Computed values

transition-state theory on optB88-vdW//r²SCAN+rVV10 gives bis(cyclopentadienyl)dihydridomolybdenum adsorbed on a full inhibitor layer of butanethiol (bound by BuSH → C4H9* + S* + ½ H2; 2.7 per nm²), less one molecule per cell, on W (110), bare (1.48 nm² cell) (remark: not checked against measurements; with estimated vibrations) an Arrhenius E_des for intact molecular desorption at 250 °C of 2.67 eV, a log10 of the molecular desorption rate constant in s⁻¹ at 150 °C of -14.0, a log10 of the molecular desorption rate constant in s⁻¹ at 250 °C of -7.9 and a log10 of the molecular desorption rate constant in s⁻¹ at 350 °C of -3.8. transition-state theory on HSE06-D3(BJ)//r²SCAN+rVV10 gives tetrakis(dimethylamido)hafnium adsorbed on hydroxylated w-ZnO(0001) with 5.6 bridging OH nm⁻² (1.08 nm² cell) (remark: not checked against measurements; includes a rearrangement of the surface; the polar slab has an unscreened field) an Arrhenius E_des for intact molecular desorption at 250 °C of 3.38 eV, a log10 of the molecular desorption rate constant in s⁻¹ at 150 °C of -16.5, a log10 of the molecular desorption rate constant in s⁻¹ at 250 °C of -8.7, a log10 of the molecular desorption rate constant in s⁻¹ at 350 °C of -3.5 and a log10 of the molecular desorption rate constant in s⁻¹ at 450 °C of 0.2. transition-state theory on rev-vdW-DF2//r²SCAN+rVV10 gives HfCl4 adsorbed on a full inhibitor layer of acetic acid (bound by AcOH + OH* → C2H3O2* + H2O; 6.7 per nm²), less one molecule per cell, on a-HfO2 with an OH site density of 6.7 sites/nm² (1.19 nm² cell) (remark: not checked against measurements; one patch of a glass that a learned potential made; with estimated vibrations) an Arrhenius E_des for intact molecular desorption at 250 °C of 1.37 eV, a log10 of the molecular desorption rate constant in s⁻¹ at 150 °C of 1.9, a log10 of the molecular desorption rate constant in s⁻¹ at 250 °C of 5.0 and a log10 of the molecular desorption rate constant in s⁻¹ at 350 °C of 7.1. transition-state theory on rev-vdW-DF2//r²SCAN+rVV10 gives HfCl4 adsorbed on a full inhibitor layer of acetylacetone (enol) (bound by Hacac + OH* → C5H7O2* + H2O; 2.5 per nm²), less one molecule per cell, on disordered RuO2 layer on Ru(0001), with 3.8 OH per nm² (a model of ruthenium's native oxide) (1.57 nm² cell) (remark: not checked against measurements; its electronic state is in doubt; one patch of a glass that a learned potential made; with estimated vibrations) an Arrhenius E_des for intact molecular desorption at 250 °C of 1.58 eV, a log10 of the molecular desorption rate constant in s⁻¹ at 150 °C of -0.1, a log10 of the molecular desorption rate constant in s⁻¹ at 250 °C of 3.5 and a log10 of the molecular desorption rate constant in s⁻¹ at 350 °C of 5.9. transition-state theory on rev-vdW-DF2//r²SCAN+rVV10 predicts that bis(cyclopentadienyl)ruthenium adsorbed on a full inhibitor layer of aniline (bound by aniline → C6H6N* + ½ H2; 1.9 per nm²), less one molecule per cell, on bare Ru(0001) (1.57 nm² cell) (remark: not checked against measurements; with estimated vibrations) has an Arrhenius E_des for intact molecular desorption at 250 °C of 2.17 eV, a log10 of the molecular desorption rate constant in s⁻¹ at 150 °C of -8.6, a log10 of the molecular desorption rate constant in s⁻¹ at 250 °C of -3.6 and a log10 of the molecular desorption rate constant in s⁻¹ at 350 °C of -0.3. transition-state theory on r²SCAN+rVV10 gives bis(tert-butylimido)bis(dimethylamido)molybdenum adsorbed on a full inhibitor layer of acetic acid (bound by AcOH → C2H3O* + O* + ½ H2; 3.9 per nm²), less one molecule per cell, on Mo (110), bare (1.54 nm² cell) (remark: not checked against measurements; with estimated vibrations) an Arrhenius E_des for intact molecular desorption at 250 °C of 1.18 eV, a log₁₀ of the Arrhenius prefactor for desorption of the intact molecule, in s⁻¹, at 250 °C of 19.7, a log10 of the molecular desorption rate constant in s⁻¹ at 150 °C of 5.7, a log10 of the molecular desorption rate constant in s⁻¹ at 250 °C of 8.4 and a log10 of the molecular desorption rate constant in s⁻¹ at 350 °C of 10.2. transition-state theory on HSE06-D3(BJ)//r²SCAN+rVV10 gives MoO2Cl2 adsorbed on a full inhibitor layer of butanethiol (bound by BuSH + OH* → C4H9S* + H2O; 4.1 per nm²), less one molecule per cell, on amorphous MoO3 slab with a surface OH density of 4.1 per nm², modeling the native oxide on molybdenum (1.46 nm² cell) (remark: not checked against measurements; one patch of a glass that a learned potential made; with estimated vibrations) an Arrhenius E_des for intact molecular desorption at 400 °C of 0.96 eV, a log10 of the molecular desorption rate constant in s⁻¹ at 250 °C of 7.9, a log10 of the molecular desorption rate constant in s⁻¹ at 400 °C of 9.9 and a log10 of the molecular desorption rate constant in s⁻¹ at 550 °C of 11.2. transition-state theory on optB88-vdW//r²SCAN+rVV10 gives tricarbonyl(1,3-cyclohexadiene)ruthenium adsorbed on a full inhibitor layer of bis(dimethylamino)dimethylsilane (bound by SiMe2(NMe2)2 → SiC4H12N* + C2H6N*; 1.1 per nm²), less one molecule per cell, on bare TiN(100) (1.78 nm² cell) (remark: not checked against measurements; with estimated vibrations) an Arrhenius E_des for intact molecular desorption at 250 °C of 1.12 eV, a log10 of the molecular desorption rate constant in s⁻¹ at 150 °C of 5.8, a log10 of the molecular desorption rate constant in s⁻¹ at 250 °C of 8.4 and a log10 of the molecular desorption rate constant in s⁻¹ at 350 °C of 10.1. transition-state theory on rev-vdW-DF2//r²SCAN+rVV10 gives AlCl3 adsorbed on Cu (111), bare (0.88 nm² cell) (remark: this method missed its lab check on desorption) an Arrhenius E_des for intact molecular desorption at 250 °C of 1.13 eV, a log10 of the molecular desorption rate constant in s⁻¹ at 150 °C of 2.4, a log10 of the molecular desorption rate constant in s⁻¹ at 250 °C of 5.0, a log10 of the molecular desorption rate constant in s⁻¹ at 350 °C of 6.8 and a log10 of the molecular desorption rate constant in s⁻¹ at 450 °C of 8.0. transition-state theory on ωB97M-V//r²SCAN+rVV10 gives bis(acetylacetonato)dioxomolybdenum adsorbed on a full inhibitor layer of acetic acid (bound by AcOH + NH2* → C2H3O2* + NH3; 4.3 per nm²) on amorphous Si3N4 with 4.3 NH2 and 4.3 NH per 100 Å² of surface (1.16 nm² cell) (remark: not checked against measurements; one patch of a glass that a learned potential made; the slab has a lower form; with estimated vibrations) an Arrhenius E_des for intact molecular desorption at 250 °C of 1.00 eV, a log10 of the molecular desorption rate constant in s⁻¹ at 150 °C of 6.7, a log10 of the molecular desorption rate constant in s⁻¹ at 250 °C of 9.0 and a log10 of the molecular desorption rate constant in s⁻¹ at 350 °C of 10.5. transition-state theory on HSE06-D3(BJ)//r²SCAN+rVV10 predicts that hexanethiol adsorbed on a-SiO2 with an OH site density of 4.1 sites/nm² (1.45 nm² cell) (remark: not checked against measurements; one patch of a glass that a learned potential made; the slab has a lower form) has an Arrhenius E_des for intact molecular desorption at 250 °C of 1.05 eV, a log10 of the molecular desorption rate constant in s⁻¹ at 150 °C of 5.4, a log10 of the molecular desorption rate constant in s⁻¹ at 250 °C of 7.8, a log10 of the molecular desorption rate constant in s⁻¹ at 350 °C of 9.4 and a log10 of the molecular desorption rate constant in s⁻¹ at 450 °C of 10.6. transition-state theory on HSE06-D3(BJ)//r²SCAN+rVV10 predicts that methoxytrimethylsilane adsorbed on amorphous Al2O3 with 7.2 OH per nm² (1.11 nm² cell) (remark: not checked against measurements; one patch of a glass that a learned potential made; the slab has a lower form) has an Arrhenius E_des for intact molecular desorption at 250 °C of 1.04 eV, a log10 of the molecular desorption rate constant in s⁻¹ at 150 °C of 6.6, a log10 of the molecular desorption rate constant in s⁻¹ at 250 °C of 8.9, a log10 of the molecular desorption rate constant in s⁻¹ at 350 °C of 10.5 and a log10 of the molecular desorption rate constant in s⁻¹ at 450 °C of 11.7. transition-state theory on optB88-vdW//r²SCAN+rVV10 gives tricarbonyl(trimethylenemethane)ruthenium adsorbed on a full inhibitor layer of butylphosphonic acid (bound by BuPO3H2 + OH* → PC4H10O3* + H2O; 1.4 per nm²) on W native oxide, modeled as a-WO3 with 4.1 OH/nm² (1.46 nm² cell) (remark: not checked against measurements; one patch of a glass that a learned potential made; with estimated vibrations) an Arrhenius E_des for intact molecular desorption at 250 °C of 0.85 eV, a log10 of the molecular desorption rate constant in s⁻¹ at 150 °C of 7.4, a log10 of the molecular desorption rate constant in s⁻¹ at 250 °C of 9.4 and a log10 of the molecular desorption rate constant in s⁻¹ at 350 °C of 10.7. transition-state theory on HSE06-D3(BJ)//r²SCAN+rVV10 predicts that MoOF4 adsorbed on a-Ta2O5 with an OH site density of 4.7 sites/nm² (1.27 nm² cell) (remark: not checked against measurements; includes a surface proton's move; one patch of a glass that a learned potential made; the slab has a lower form) has an Arrhenius E_des for intact molecular desorption at 250 °C of 1.74 eV, a log10 of the molecular desorption rate constant in s⁻¹ at 150 °C of -2.4, a log10 of the molecular desorption rate constant in s⁻¹ at 250 °C of 1.5, a log10 of the molecular desorption rate constant in s⁻¹ at 350 °C of 4.2 and a log10 of the molecular desorption rate constant in s⁻¹ at 450 °C of 6.1. transition-state theory on optB88-vdW//r²SCAN+rVV10 predicts that butanethiol adsorbed on GaN(0001) with 0.75 ML OH + 0.25 ML H2O on the surface Ga atoms (1.05 nm² cell) (remark: not checked against measurements; the polar slab has an unscreened field; the slab has a lower form) has an Arrhenius E_des for intact molecular desorption at 250 °C of 0.64 eV, a log10 of the molecular desorption rate constant in s⁻¹ at 150 °C of 9.7, a log10 of the molecular desorption rate constant in s⁻¹ at 250 °C of 11.2, a log10 of the molecular desorption rate constant in s⁻¹ at 350 °C of 12.2 and a log10 of the molecular desorption rate constant in s⁻¹ at 450 °C of 12.8. transition-state theory on rev-vdW-DF2//r²SCAN+rVV10 gives bis(dimethylamino)dimethylsilane adsorbed on bare C54-TiSi2(001) (1.57 nm² cell) (remark: not checked against measurements; the slab has a lower form) an Arrhenius E_des for intact molecular desorption at 250 °C of 1.11 eV, a log10 of the molecular desorption rate constant in s⁻¹ at 150 °C of 6.2, a log10 of the molecular desorption rate constant in s⁻¹ at 250 °C of 8.8, a log10 of the molecular desorption rate constant in s⁻¹ at 350 °C of 10.5 and a log10 of the molecular desorption rate constant in s⁻¹ at 450 °C of 11.7. transition-state theory on r²SCAN+rVV10 gives bis(ethylcyclopentadienyl)ruthenium adsorbed on AlN(0001) with 0.75 ML NH2 + 0.25 ML NH3 on the surface Al atoms (1.00 nm² cell) (remark: not checked against measurements; crowded by its periodic images; the polar slab has an unscreened field) an Arrhenius E_des for intact molecular desorption at 250 °C of 0.71 eV, a log₁₀ of the Arrhenius prefactor for desorption of the intact molecule, in s⁻¹, at 250 °C of 17.3, a log10 of the molecular desorption rate constant in s⁻¹ at 150 °C of 8.9, a log10 of the molecular desorption rate constant in s⁻¹ at 250 °C of 10.5, a log10 of the molecular desorption rate constant in s⁻¹ at 350 °C of 11.6 and a log10 of the molecular desorption rate constant in s⁻¹ at 450 °C of 12.3. transition-state theory on optB88-vdW//r²SCAN+rVV10 predicts that pyridine adsorbed on bare Pt(111) (1.07 nm² cell) (remark: not checked against measurements; its electronic state is in doubt) has an Arrhenius E_des for intact molecular desorption at 250 °C of 1.37 eV, a log10 of the molecular desorption rate constant in s⁻¹ at 150 °C of 2.8, a log10 of the molecular desorption rate constant in s⁻¹ at 250 °C of 5.9, a log10 of the molecular desorption rate constant in s⁻¹ at 350 °C of 8.0 and a log10 of the molecular desorption rate constant in s⁻¹ at 450 °C of 9.5. transition-state theory on ωB97M-V//r²SCAN+rVV10 predicts that HfCl4 adsorbed on a full inhibitor layer of butylphosphonic acid (bound by BuPO3H2 + OH* → PC4H10O3* + H2O; 4.5 per nm²) on hydroxylated m-ZrO2(-111) slab carrying 4.5 bridging OH per nm² (1.33 nm² cell) (remark: not checked against measurements; the reference layer relaxed to a lower form; with estimated vibrations) has an Arrhenius E_des for intact molecular desorption at 250 °C of 1.58 eV, a log10 of the molecular desorption rate constant in s⁻¹ at 150 °C of -1.6, a log10 of the molecular desorption rate constant in s⁻¹ at 250 °C of 2.0 and a log10 of the molecular desorption rate constant in s⁻¹ at 350 °C of 4.5. transition-state theory on rev-vdW-DF2//r²SCAN+rVV10 predicts that bis(ethylcyclopentadienyl)ruthenium adsorbed on a full inhibitor layer of (dimethylamino)trimethylsilane (bound by SiMe3(NMe2) + H* → SiC3H9* + C2H7N; 3.4 per nm²) on amorphous InGaZnO4 with 6.9 OH per nm² (1.16 nm² cell) (remark: not checked against measurements; crowded by its periodic images; one patch of a glass that a learned potential made; the slab has a lower form; with estimated vibrations) has an Arrhenius E_des for intact molecular desorption at 250 °C of 0.55 eV, a log10 of the molecular desorption rate constant in s⁻¹ at 150 °C of 11.6 and a log10 of the molecular desorption rate constant in s⁻¹ at 250 °C of 12.9.